Simulation summary

formula	system	functional	remark	result
Si(111), with one H on each top Si atom	etch step (*Si)3Si• + CF4(g) → (*Si)3SiF + CF3(g) (the dangling bond taking F from CF4), 1.15 nm² cell	r²SCAN+rVV10	its k-points omit Γ, so the gap may be too wide	highest occupied level of the slab (before the step, relative to vacuum) -5.06 eV; lowest unoccupied level of the slab (before the step, relative to vacuum) -3.96 eV; highest occupied level of the slab (after the step, with any gaseous product gone, relative to vacuum) -5.25 eV
α-cristobalite SiO2(101) with 4.9 single silanols per nm²	etch step (*O)3Sn(OH) + HF(g) + H2O(g) → (*O)3SnF + H2O(g) + H2O(g) (HF replacing OH, with H2O as the proton's relay; Sn in place of the reacting Si atom), 1.63 nm² cell	r²SCAN+rVV10	-	highest occupied level of the slab (before the step, relative to vacuum) -8.28 eV; lowest unoccupied level of the slab (before the step, relative to vacuum) -3.25 eV; highest occupied level of the slab (after the step, with any gaseous product gone, relative to vacuum) -8.27 eV; lowest unoccupied level of the slab (after the step, with any gaseous product gone, relative to vacuum) -3.31 eV
Ge(100)-(2×1), with one H on each dimer atom	etch step (*Ge)2(*GeH)GeF + HF(g) + H2O(g) → (*Ge)(*GeH)GeF2 + *GeH + H2O(g) (HF breaking the Ge-Ge back bond, with H2O as the proton's relay), 1.28 nm² cell	r²SCAN+rVV10	its k-points omit Γ, so the gap may be too wide	highest occupied level of the slab (before the step, relative to vacuum) -5.22 eV; lowest unoccupied level of the slab (before the step, relative to vacuum) -3.83 eV; highest occupied level of the slab (after the step, with any gaseous product gone, relative to vacuum) -5.47 eV
adsorbate-free β-Si₃N₄(0001)	etch step CHF3(g) → CHF (on 1 N) + 2 F (each on 1 Si), with the surface's Si-N parted (CHF3 breaking its C-F bond), 1.50 nm² cell	r²SCAN+rVV10	the surface is metastable, as it has a lower form	highest occupied level of the slab (before the step, relative to vacuum) -6.21 eV; lowest unoccupied level of the slab (before the step, relative to vacuum) -3.33 eV; change in the cell's outward dipole (at the transition state, from the surface before the step) 0.53 e Å; Hirshfeld charge of the reacting Si atom (at the transition state) 0.45 e
HF-exposed hydroxylated m-HfO₂(001) (starting surface 7.6 bridging OH/nm², HF uptake 0.9 per nm²)	1.05 nm² cell	HSE06//r²SCAN+rVV10	-	highest occupied level of the slab (relative to vacuum) -7.41 eV; lowest unoccupied level of the slab (relative to vacuum) -1.62 eV